Computed values

Formula  Case  Theory  Remark  Result
H-terminated Si(110) except at the reaction site  reaction Cl* + H* → HCl(g) (recombinative desorption) at two top atoms that surface each other across a trough (Si-Cl and Ge-H), 1.25 nm² simulation cell  transition-state theory on r2SCAN+rVV10  this method missed its lab check on barriers; the products lie above the transition state  log10 of the rate constant in s⁻¹ at 400 °C -5.7; log10 of the rate constant in s⁻¹ at 600 °C -1.2; log10 of the rate constant in s⁻¹ at 800 °C 1.7; log10 of the rate constant in s⁻¹ at 1000 °C 3.7
hydroxylated α-Al2O3(0001), with 15.3 bridging OH per nm²  reaction O-H* + AlEt3 → O-AlEt2* + C2H6 (first ligand exchange), 1.37 nm² cell  transition-state theory on ωB97M-V//r2SCAN+rVV10  r2SCAN+rVV10 missed its lab check on barriers; a higher saddle may lie on the way  log10 of the surface reaction rate constant in s⁻¹, starting from the adsorbed state, at 100 °C 3.2; log10 of the surface reaction rate constant in s⁻¹, starting from the adsorbed state, at 200 °C 5.2; log10 of the surface reaction rate constant in s⁻¹, starting from the adsorbed state, at 300 °C 6.5; log10 of the surface reaction rate constant in s⁻¹, starting from the adsorbed state, at 400 °C 7.4
Si(111) with a full layer of H, one on each top Si atom  etch step (*Si)SiF3 → *SiF + SiF2(g) (SiF2 leaving), in-plane supercell area: 1.15 nm2  transition-state theory on HSE06-D3(BJ)//r2SCAN+rVV10  r2SCAN+rVV10 missed its lab check on barriers; the products lie above the transition state  log10 of the rate constant for crossing the barrier (in s⁻¹) at 25 °C -24.9; log10 of the rate constant for crossing the barrier (in s⁻¹) at 250 °C -8.5; log10 of the rate constant for crossing the barrier (in s⁻¹) at 600 °C 0.3
bare siloxane-terminated α-quartz SiO2(0001)  reaction BCl3 → BCl2* + Cl* (dissociative adsorption), computational cell spanning 1.44 nm^2  transition-state theory on r2SCAN+rVV10  this method missed its lab check on barriers; may be largely strain  base-10 logarithm of the forward reaction rate constant (s⁻¹) from the adsorbed complex at 300 °C -19.4; base-10 logarithm of the forward reaction rate constant (s⁻¹) from the adsorbed complex at 400 °C -14.8